Calculated properties

Formula  Functional  Remark  0 K thermochemical limit for the reaction [eV]
gas-phase dissociative electron attachment e⁻ + Ru(allyl)I(CO)3 → Ru(allyl)(CO)3 + I⁻  ωB97M-V//ωB97X-D3(BJ)  not checked against measurements  -0.53